Formula; Symmetry; Case; Method; Remark; Result; measured
tetragonal Mg4RhCu; I422, #97; sheared by +4.5% between the [110] and [001] axes; r²SCAN; -; "electronic density of states near the Fermi level (within about 0.2 eV) 0.235 states/eV per atom; energy relative to the unstrained structure 4.280 meV atom⁻¹; shear stress 1.685 GPa"; -
orthorhombic Ca2ScC3; Immm, #71; -; HSE12; -; electronic density of states near the Fermi level (within about 0.2 eV) 0.209 states/eV per atom; -
tetragonal Cu2PS4; I-42m, #121; -; mBEEF; -; electronic density of states near the Fermi level (within about 0.2 eV) 0.970 states/eV per atom; -
orthorhombic Sc3SbTe2; Immm, #71; -; LDA; -; electronic density of states near the Fermi level (within about 0.2 eV) 0.652 states/eV per atom; -
PtNiSi; P3m1; +3.6% uniaxial strain along [1-100], other dimensions held; HSEsol; -; "electronic density of states near the Fermi level (within about 0.2 eV) 0.305 states/eV per atom; energy relative to the unstrained structure 15.72 meV atom⁻¹; uniaxial normal stress (compression negative) 10.12 GPa"; -
orthorhombic SnSi4C2Ge3; Imm2, #44; -; LDA; -; electronic density of states near the Fermi level (within about 0.2 eV) 0.136 states/eV per atom; -
Cu3Au-type NbIr3; -; (001) in-plane biaxial strain of +1.5%; GGA-PBEsol; -; "electronic density of states near the Fermi level (within about 0.2 eV) 0.412 states/eV per atom; average Fermi velocity 5.946 10⁵ m/s; energy relative to the unstrained structure 12.06 meV atom⁻¹; mean biaxial stress (tension positive) 8.593 GPa"; -
D019 MoIr3; -; (0001) in-plane biaxial strain of +1.5%; HISS; -; "electronic density of states near the Fermi level (within about 0.2 eV) 0.402 states/eV per atom; energy relative to the unstrained structure 16.27 meV atom⁻¹; mean biaxial stress (tension positive) 11.76 GPa"; -
trigonal SiGe4C; P3m1, #156; at a pressure of 4.5 GPa; r²SCAN+D3(BJ); -; electronic density of states near the Fermi level (within about 0.2 eV) 0.070 states/eV per atom; -
cubic HfAuCu4; F-43m, #216; at a pressure of 4 GPa; GGA-PBEsol; -; electronic density of states near the Fermi level (within about 0.2 eV) 0.525 states/eV per atom; -
monoclinic Ti4AlSn; C2/m, #12; -; WC; -; electronic density of states near the Fermi level (within about 0.2 eV) 0.784 states/eV per atom; -
orthorhombic HfGa2; Cmcm, #63; -; HSEsol+SOC; -; electronic density of states near the Fermi level (within about 0.2 eV) 0.398 states/eV per atom; -
orthorhombic Na2PbSb2; Ibam, #72; -; r²SCAN; -; electronic density of states near the Fermi level (within about 0.2 eV) 0.248 states/eV per atom; -
tetragonal SrZrPd2; P4/mmm, #123; -; GGA-PBEsol; -; "electronic density of states near the Fermi level (within about 0.2 eV) 0.629 states/eV per atom; average Fermi velocity 4.154 10⁵ m/s; G_VRH 31.84 GPa; Hill Young's modulus EH 84.41 GPa; stiffness matrix element C11 129.8 GPa; stiffness matrix element C12 70.37 GPa"; -
rhombohedral Hf2Mn3Fe; R-3m, #166; uniaxial ε_[0001] = +2%, ε⊥ = 0; r²SCAN; -; "electronic density of states near the Fermi level (within about 0.2 eV) 0.723 states/eV per atom; spin polarisation of the electronic states near the Fermi level 50.75 %; largest atomic spin magnetic moment 2.027 μ_B"; -
trigonal CsNaSn2Sb2; P-3m1, #164; -; WC; -; electronic density of states near the Fermi level (within about 0.2 eV) 0.463 states/eV per atom; -
Cu3Al; I4/mmm; -; GGA-PBEsol; -; "electronic density of states near the Fermi level (within about 0.2 eV) 0.311 states/eV per atom; average Fermi velocity 9.631 10⁵ m/s; G_VRH 50.64 GPa; Hill Young's modulus EH 136.6 GPa; ΔE relative to Fm-3m -17.91 meV atom⁻¹; ν_VRH 0.349"; Cu3Al (bcc, Im-3m): Young's modulus 81.4 GPa (polycrystal, 873 K)
trigonal Sn2S2SeTe; P3m1, #156; +1% uniaxial strain parallel to [1-100]; HSE06+D3(BJ); -; "electronic density of states near the Fermi level (within about 0.2 eV) 0.114 states/eV per atom; energy relative to the unstrained structure 0.577 meV atom⁻¹; uniaxial normal stress (compression negative) 0.661 GPa"; -
TiZr2Al; I4/mmm; -; rev-vdW-DF2; -; "electronic density of states near the Fermi level (within about 0.2 eV) 1.016 states/eV per atom; average Fermi velocity 2.828 10⁵ m/s"; -
tetragonal MgSc2Pd3; P4/mmm, #123; at a pressure of 10 GPa; AM05; doubtful; electronic density of states near the Fermi level (within about 0.2 eV) 0.477 states/eV per atom; -
tetragonal Ir3ZnGa2; P4/mmm, #123; -; optB88-vdW; -; electronic density of states near the Fermi level (within about 0.2 eV) 0.192 states/eV per atom; -
hexagonal La2Pd2SnAs; P-6m2, #187; -; rev-vdW-DF2; -; electronic density of states near the Fermi level (within about 0.2 eV) 0.524 states/eV per atom; -
trigonal HfZrNbTe6; P3m1, #156; (0001) in-plane biaxial strain of -0.8%; r²SCAN+SOC; -; electronic density of states near the Fermi level (within about 0.2 eV) 0.439 states/eV per atom; -
tetragonal YCo2Si2; I4/mmm, #139; -; HSE; -; electronic density of states near the Fermi level (within about 0.2 eV) 0.228 states/eV per atom; -